additional Fe atom in carbon-doped oxide (SiCOH) with one methyl per Si atom, charge q = +1, EF − E_VBM = Eg/2, mean of the per-cell minimum-energy sites by PBEsol on r²SCAN geometries (remark: not checked against measurements; the glass is a bond-switching model) => solution energy (against bulk Fe) 3.86 eV, solution energy (against a free Fe atom) -1.80 eV
Ge (space group Fd-3m, cubic), Ge-site Fe impurity at the 90-degree Shockley partial dislocation, Burgers vector 1/6⟨112⟩, line along ⟨110⟩, glide plane (111), core structure: glide set, with the double-period reconstruction, one defect per 16.1 Å of line by r2SCAN (remark: not checked against measurements) => transition level above the bulk valence band (0/-1, in the bulk) 0.04 eV